Within r²SCAN, Os2ReZr6 (211) (space group I4/mcm) is found to have a surface energy of 2.03 J/m2.
Within r²SCAN, CaN5OTa3 (101) (space group P1) is found to have a surface energy of 1.54 J/m2.
F4MoO (210) (space group P4/n) was studied in r²SCAN, where its surface energy equals 0.05 J/m2.
CuK5O4 (20-1) (space group P21/c) was studied in r²SCAN+U (remark: perhaps lowered by a distortion), where its surface energy equals 0.41 J/m2.
Within r²SCAN, H3NiSr (20-23) (space group P63/mmc) (spin polarization neglected) is found to have a surface energy of 0.83 J/m2.
The (151) surface of FeIr5 (space group Cmmm) was studied in r²SCAN, where its surface energy equals 2.74 J/m2.
BePtSc (021) (space group Cmcm) was studied in r²SCAN, where its surface energy equals 1.64 J/m2.
Within r²SCAN, CaGdNbO7Ti (101) (space group Imma) is found to have a surface energy of 1.42 J/m2.
BaLa2Se4 (110) (space group I-42d) was studied in r²SCAN, where its surface energy equals 0.63 J/m2.
Within r²SCAN+rVV10, Ag3Ge2P6Si3 (110) (space group I-43m) (remark: may be polar) is found to have a surface energy of 1.19 J/m2.
Ca5RhSm2 (101) (space group P21/m) was studied in PBEsol, where its surface energy equals 0.61 J/m2.
Within r²SCAN, Sb2Se2Te (0001) (space group R3m) is found to have a surface energy of 0.06 J/m2.